Computed values

N2O adsorbed on amorphous SiO2 with 4.1 Si-CH3 per nm², coverage 0.69 per nm², intact
functional: r²SCAN+rVV10
remark: one small patch, and a learned potential made the glass
deformation energy of the surface: 0.00 eV
deformation energy of the adsorbate: 0.00 eV
interaction energy of the deformed adsorbate and surface: -0.32 eV
nonlocal dispersion term of the adsorption energy: -0.19 eV
zero-point energy change on adsorption: 0.02 eV
highest harmonic wavenumber of the adsorbate: 2339 cm-1

CoCp(CO)2 adsorbed on bare Si(100), with buckled dimers (p(2×2)), coverage 0.85 × 10¹⁴ cm⁻², molecular state
functional: r²SCAN+rVV10
remark: partly dissociated, with a bond stretched by over 18%
deformation energy of the surface: 0.49 eV
deformation energy of the adsorbate: 3.59 eV
interaction energy of the deformed adsorbate and surface: -6.18 eV
nonlocal dispersion term of the adsorption energy: -0.47 eV